DFT results

(V_O + F) complex near the SiO₂/Si₀.₇₅Ge₀.₂₅(110) interface with Si₀.₇₅Ge₀.₂₅ coherently strained to Si, within non-crystalline SiO₂, 0.3 Å from interface no. 1
functional: TASK
remark: one site in one model; the same calculation in HSE06 missed its lab check
transition level above valence band of Si0.75Ge0.25 (+1/-1): 0.34 eV

interstitial Ge atom close to the interface of HfO₂/SiO₂ with Si₀.₇₅Ge₀.₂₅(001) pseudomorphically strained to Si, 2.3 Å into the amorphous SiO2 from interface 4, the lower (001) face of Si0.75Ge0.25 against SiO2, bonded to 3 O at charge +2, bonded to 1 H + 1 O + 1 Si at charge 0
functional: hybrid DFT (HSE06)
remark: one site in one model; one charge is only metastable; this method missed its lab check
transition level above valence band of Si0.75Ge0.25 (+2/+1): -0.09 eV
transition level below conduction band of Si0.75Ge0.25 (+2/+1): 1.00 eV
transition level above valence band of amorphous HfO2 (+2/+1): 3.42 eV
transition level below conduction band of amorphous HfO2 (+2/+1): 2.14 eV
transition level above valence band of amorphous SiO2 (+2/+1): 4.02 eV
transition level below conduction band of amorphous SiO2 (+2/+1): 3.45 eV

B on Si's site with added H near the interface of pseudomorphic Si0.75Ge0.25 on Si(001), 3.4 angstroms inside the silicon from interface 1
functional: HISS
remark: one site in one model; a metastable level in HSE06; the passivant doesn't stay bonded at the defect; the same calculation in HSE06 missed its lab check
transition level above valence band of Si0.75Ge0.25 (-1/-2): 0.68 eV